Calculations on 6-atom Mg cluster on the Mo(110) surface (lowest-lying isomer found, unreacted with the support) with PBEsol (remark: the same calculation in r2SCAN+rVV10 missed its lab check; a larger cell may hold a lower, longer shape) yield a binding energy per atom relative to isolated adatoms (positive = bound) of 0.12 eV, an energy to remove one atom from the cluster as an isolated adatom of 0.20 eV, an energy per atom relative to the bulk metal of -0.62 eV, a mean adsorption energy per atom relative to free atoms (positive = exothermic) of 2.34 eV, a fragmentation energy into adsorbed clusters of 4 and 2 atoms of 0.30 eV and a fragmentation energy into adsorbed clusters of 3 and 3 atoms of 0.30 eV.

Calculations on a cluster of 2 cobalt atoms on hydroxylated monoclinic HfO2(-111) with 2.3 terminal OH per nm² and 2.3 bridging OH per nm² (lowest-lying isomer found, unreacted with the support) with rev-vdW-DF2 (remark: the same calculation in r2SCAN+rVV10 missed its lab check) yield a binding energy per atom relative to isolated adatoms (positive = bound) of 0.28 eV, an energy to remove one atom from the cluster as an isolated adatom of 0.55 eV, an energy per atom relative to the bulk metal of 2.49 eV and a mean adsorption energy per atom relative to free atoms (positive = exothermic) of 2.68 eV.